DFT results

When copper on the silicon site in 4H-silicon carbide (most favourable atomic arrangement for each defect charge) is calculated with HSE06 (remark: not checked against measurements), the defect level E(0/-1) − E_v, hydrostatic strain with ΔV/V₀ = -1.5% is 1.256 eV, the defect level E(0/-1) − E_v, hydrostatic strain with ΔV/V₀ = +1.5% is 1.240 eV, the defect level E(0/-1) − E_v, (001) biaxial strain of -2% is 1.047 eV, the defect level E(0/-1) − E_v, (001) biaxial strain of +2% is 1.263 eV, the (0/-1) charge transition level above the VBM at -1% strain under uniaxial stress along [100], most favorable defect orientation is 1.156 eV and the (0/-1) charge transition level above the VBM at +1% strain under uniaxial stress along [100], most favorable defect orientation is 1.233 eV.
We ran HSE06 on C on O's site next to Si on Hf's site in monoclinic HfO2 (space group P21/c) (in its lowest form at each charge) (remark: its two charges lie on unlike sites or axes; not checked against measurements) and found that its defect level E(+2/-2) − E_v, hydrostatic strain with ΔV/V₀ = -1.5% is 3.469 eV, its defect level E(+2/-2) − E_v, hydrostatic strain with ΔV/V₀ = +1.5% is 3.404 eV, its defect level E(+2/-2) − E_v, (001) biaxial strain of -2% is 3.473 eV, its defect level E(+2/-2) − E_v, (001) biaxial strain of +2% is 3.437 eV, its defect level E(+2/-2) − E_v, uniaxially stressed along [100] to -1% strain is 3.458 eV and its defect level E(+2/-2) − E_v, uniaxially stressed along [100] to +1% strain is 3.399 eV.